According to LAK ΔSCF on r2SCAN geometries, an In atom (with a share of the trapped electrons; neighbours O at 2.18, 2.22, 2.31, 2.40 and 2.51 Å; nearest metal Ga at 2.86 Å; 1.98 Å from the defect) at an O vacancy with one H 2.1 Å away (charge -1; as H on metal; the missing O was bonded to 2 In and 1 Ga; the metals nearest to the vacant site are Ga at 1.6 Å, In at 2.0 Å, In at 2.2 Å, In at 3.7 Å and Ga at 3.7 Å) in amorphous In-Ga oxide (In:Ga = 1:1) (remark: not checked against measurements; a learned potential made the glass; it may ionize in a larger cell; metals trap two of the electrons, and in HSE06 such forms are almost never as stable as charge +1; without the cell's charged background, about 0.2 eV higher per unit of positive charge) has a core-level In 3d binding-energy shift (relative to its element's mean in the defect-free film) of -0.23 eV.
At the HISS level, a V_O complex with 2 N replacing 2 neighboring O, near the a-Al₂O₃/a-In₃GaZn₂O₈ interface (in the amorphous In₃GaZn₂O₈, 0.4 Å away from interface 1) (remark: one site in one model; a lower structure may be missing; involves a charge at which two N have bonded as N2 or its anion; includes a wider rearrangement of the stack; an unsure charge correction; not checked against measurements) shows a passivation reaction energy (negative if exothermic) exchanging atoms with N2 molecules and O2 molecules (Fermi level at mid-gap of amorphous In3GaZn2O8) of 6.28 eV.
At the LAK on r2SCAN geometries level, a Ga atom (bonded to 4 O; 3.95 Å from the defect) at interstitial H (charge -1; as a hydroxyl; nearest metals Ga at 2.4 Å, Ga at 2.4 Å, Ga at 2.5 Å, Ga at 3.0 Å and Ga at 3.2 Å) in amorphous Ga2O3 (remark: such values missed their lab check; a learned potential made the glass; metals trap two of the electrons) shows a quadrupole coupling C_Q of ⁷¹Ga of 20.5 MHz.
At the r2SCAN meta-GGA level, Fᵢ diffusion in wurtzite beryllium oxide (No. 186) (path: the lowest for long-range travel, charge +1) (remark: not checked against measurements) shows a migration barrier of 2.22 eV.
At the PBEsol on HSE06 geometries level, the yttrium-yttrium pair (Y_{Al}–Y_{Al}) in corundum (aluminum oxide) (charge +1, spin 1/2, about C1 symmetry, nucleus: O with 3 Al at 1.88 to 2.01 Å and 1 Y at 2.51 Å, with the most spin) shows an isotropic ¹⁷O hyperfine coupling a of -25.3 MHz, an axial ¹⁷O hyperfine coupling b (A∥ = a + 2b) of -68.9 MHz, a quadrupole coupling eQVzz/h of ¹⁷O of -6.23 MHz and a net spin on the atom (in its Voronoi cell) of 0.437 electrons.
According to r2SCAN+rVV10, tin disulfide (No. 164) (1T polytype, pulled in tension in the [21̄1̄0] direction, other stresses relaxed) (remark: past the first instability in r2SCAN+rVV10) has a shortest Sn-S distance (among the unstrained crystal's neighbours, at the highest stress) of 2.38 Å and a longest Sn-S distance (among the unstrained crystal's neighbours, at the highest stress) of 2.92 Å.
According to HSE06 hybrid DFT, a C atom (bonded to 1 O at 1.56 Å and 3 Si at 1.85 to 1.96 Å; 3.0 Å from the defect's centre; 0.7 Å into the 4H-SiC from the interface) at a C vacancy (charge +2; 2.2 Å into the 4H-SiC from the interface) in a stack of SiO₂/4H-SiC(112̄0) stack (remark: one small model of the interface; atoms move off their sites) has an intrinsic-atomic-orbital (IAO) charge of C (ground state) of -0.59 e.
According to r2SCAN ΔSCF on r2SCAN+rVV10 geometries, a C atom (in C4H10Ga; bonded to 3 H and C; one of 2 alike) of reacted GaEt3 (split into C4H10Ga (on O) and C2H5CuO (with CuO from the slab, with no bond to the surface)) on bare Cu2O(111) (coverage 0.81 per nm²) (remark: its lab check passed, but had no case like this; another termination may be more stable; the surface is metastable, as it has a lower form; includes a rearrangement of the slab; other products may be lower) has a core-level C 1s binding energy (from the vacuum level of the adsorbate-free surface, calibrated to one measured line) of 289.53 eV.
At the RPBE ΔSCF on r2SCAN+rVV10 geometries level, an O atom (in ClO2W; bonded to W, and to Cu of the surface; one of 2 alike) of reacted WO2Cl2 (split into ClO2W (on Cu) and Cl (on Cu)) on clean Cu(111) (surface concentration Γ = 1.14 nm⁻²) (remark: its lab check passed, but had no case like this; other products may be lower) shows a core-level O 1s binding energy (from the Fermi level, calibrated to one measured line) of 530.25 eV.
According to binary-encounter-Bethe (BEB) theory on Hartree-Fock orbitals with an ωB97M-V threshold, gaseous Ga(CF3)3 (name: tris(trifluoromethyl)gallium) (remark: not checked against measurements; its ionization threshold is unsure) has an electron energy at the peak of the ionization cross section of 124 eV.
According to HSE06-D3(BJ) on r2SCAN+rVV10 geometries, one O atom on free-standing graphene with a six-atom hole (one ring) whose 6 rim atoms are replaced by O (remark: barely checked against measurements) has a binding energy (at its deepest site, against the free atom, positive if bound) of 3.28 eV, an energy relative to ½ O2 (at its deepest site) of -0.60 eV and an energy relative to an adatom on the pristine sheet (at its deepest site) of -1.68 eV.
According to r2SCAN+rVV10, a single S adatom on monolayer 1T-ZrS2 (remark: this method missed its lab check on barriers) has a hopping diffusion barrier in the easiest direction of 0.611 eV.
At the r2SCAN+rVV10 level, acetylacetone (enol) adsorbed on GaN(0001), with three Cl for every four top Ga atoms (associative (non-dissociative) adsorption at 0.95 nm⁻²) (remark: the slab has an unscreened polarization field) shows a shortest nonbonded distance from adsorbate H to surface Cl of 2.83 Å.
At the RPBE on r2SCAN+rVV10 geometries level, a short-circuited TiN(111)/ZrO₂(001)/TiN(111) capacitor with a polar Pca2_1 film and Ti-terminated electrodes (8 cation planes thick, rock-salt TiN strained to fit the film, abrupt single-domain model, polarization counted from cubic fluorite, with 1 O removed for each outermost cation at its top interface) (remark: not checked against measurements; a band edge is near the Fermi level in r2SCAN+rVV10, so carriers may spill into the film; electrons in the film probably pin an interface's barrier) shows a difference between the polarities in the two interfaces' mean electron barrier (polarized up minus down) of -0.17 eV.
According to ωB97M-V/SMD//B3LYP-D4, TS1 in water for HF, accompanied by H₃PO₄, cleaving the Si-N bond of Si(NH₂)(OH)₂-NHSiH₃ (cluster model for silicon nitride) (3 further explicit waters, etchant at 1 mol/L, its parts already together, associative path; at this point: Si-O forms) has a Si-N Wiberg bond order (bond to the leaving group) of 0.80, an intrinsic atomic orbital charge on the central Si of 1.87 e, an intrinsic atomic orbital charge on the leaving N of -1.19 e and a Si-O Wiberg bond order (forming bond) of 0.07.
At the transition-state theory on ωB97M(2)//PBE0-D3(BJ) level, the gas-phase reaction Rh(Me-amd)(CO)2 + NH3 → Rh(NH2)(CO)2 + HMe-amd (Me-amd: N,N'-dimethylacetamidinato) (remark: not checked against measurements; the saddle lies below the separated products; the reactants first form a complex; the barrier from the reactants' complex may be much higher) shows a log10 of the rate per molecule in s⁻¹ under 100 Pa of the co-reactant (400 °C) of -2.0.